{"compound": "Ni3Si (trinickel silicide)", "space_group": "No. 221", "system": "germanium diffusion via vacancies, solute Ge substituted for Ni plus an Ni vacancy as the starting pair, whose minimum-energy configuration has Ge on the Si site, rich conditions bounded by the pure elements or by vacancies forming spontaneously, ignoring competing phases", "method": "RPBE on r2SCAN geometries", "remark": "the same calculation in r2SCAN missed its lab check; an upper bound; diffusion in real samples may be far faster", "diffusion activation energy at the equilibrium vacancy concentration under Ni-rich conditions [eV]": 2.05, "diffusion activation energy at the equilibrium vacancy concentration under Si-rich conditions [eV]": 1.49}
{"compound": "WSi2 (tungsten disilicide)", "space_group": "No. 139", "system": "scandium diffusion via vacancies, W sublattice, paired with V_W, rich limits at the elemental references or the onset of spontaneous vacancy formation, other compounds not considered", "method": "r2SCAN meta-GGA", "remark": "this method missed its lab check; may not be converged with the cell's size; an upper bound; diffusion in real samples may be far faster", "diffusion activation energy at the equilibrium vacancy concentration under W-rich conditions [eV]": 9.99, "diffusion activation energy at the equilibrium vacancy concentration under Si-rich conditions [eV]": 9.05}